Ta3Sn2InO10 (P4/mmm) was studied in r2SCAN (remark: or more), where its electron effective mass in the heaviest direction equals 50 m_0.